DFT results

PtCo2SiGe (Amm2, no. 38)
functional: DFT-PBEsol
maximum first-shell Co–neighbour separation r_max: 2.794 Å

Nb-Co-Ti compound NbCo6Ti5 (Cmmm, no. 65), at 2 GPa
functional: DFT-r2SCAN
maximum first-shell Co–neighbour separation r_max: 3.084 Å
volumetric strain: -1.177 %

MnFe3Co3Pt (Pmm2), +0.8% biaxial strain in the (010) plane
functional: DFT-r2SCAN
maximum first-shell Co–neighbour separation r_max: 3.050 Å
strain perpendicular to the (010) plane: -0.526 %

iron cobalt boride (FeCo2B) (Pnma, no. 62), +1% biaxial strain in the (100) plane
functional: DFT-PBEsol
maximum first-shell Co–neighbour separation r_max: 2.031 Å
strain perpendicular to the (100) plane: -1.377 %

molybdenum cobalt nickel silicide (MoCoNi2Si5) (Imm2, no. 44), -1% biaxial strain in the (100) plane
functional: DFT-r2SCAN
maximum first-shell Co–neighbour separation r_max: 2.383 Å
strain perpendicular to the (100) plane: 0.794 %

MnCoY2CSi2 (Cm, no. 8), -1% uniaxial strain along [001]
functional: DFT-r2SCAN
maximum first-shell Co–neighbour separation r_max: 1.825 Å
average lateral strain: 0.248 %

niobium cobalt germanide (NbCoGe) (Pnma, no. 62)
functional: DFT-r2SCAN
maximum first-shell Co–neighbour separation r_max: 2.981 Å

Co6GaAl5 (Cmmm), +0.5% biaxial strain in the (001) plane
functional: DFT-r2SCAN
maximum first-shell Co–neighbour separation r_max: 2.463 Å
strain perpendicular to the (001) plane: -0.382 %

Co-Sn-Al compound Co6Sn5Al (Cmmm, no. 65), +2.4% biaxial strain in the (010) plane
functional: DFT-r2SCAN
maximum first-shell Co–neighbour separation r_max: 3.273 Å
strain perpendicular to the (010) plane: -2.782 %

Co-Ni-Cu compound CoNi4Cu3 (P2/m, no. 10), +2% biaxial strain in the (001) plane
functional: DFT-PBEsol
maximum first-shell Co–neighbour separation r_max: 2.526 Å
strain perpendicular to the (001) plane: -1.324 %

Ta-Co compound Ta3Co5 (Cmmm, no. 65), -2.4% uniaxial strain along [010]
functional: DFT-r2SCAN
maximum first-shell Co–neighbour separation r_max: 2.723 Å
average lateral strain: 0.843 %

V-Rh-Co-Ir compound VRhCoIr (Pmmm, no. 47), -0.8% biaxial strain in the (001) plane
functional: DFT-r2SCAN
maximum first-shell Co–neighbour separation r_max: 2.653 Å
strain perpendicular to the (001) plane: 0.656 %

Mn3FeCo2Ni6 (Pmm2), +2% biaxial strain in the (001) plane
functional: DFT-PBEsol
maximum first-shell Co–neighbour separation r_max: 2.526 Å
strain perpendicular to the (001) plane: -0.863 %

nickel cobalt silicide (NiCo3Si8) (Cmmm, no. 65), -0.8% biaxial strain in the (001) plane
functional: DFT-r2SCAN
maximum first-shell Co–neighbour separation r_max: 2.299 Å
strain perpendicular to the (001) plane: 0.668 %

MnFeCo2Ni (Fmm2), -2.4% biaxial strain in the (001) plane
functional: DFT-PBEsol
maximum first-shell Co–neighbour separation r_max: 2.419 Å
strain perpendicular to the (001) plane: 1.829 %

Co-Fe compound CoFe5 (Amm2, no. 38), +2.4% uniaxial strain along [100]
functional: DFT-PBEsol
remark: doubtful
maximum first-shell Co–neighbour separation r_max: 2.448 Å
average lateral strain: -0.306 %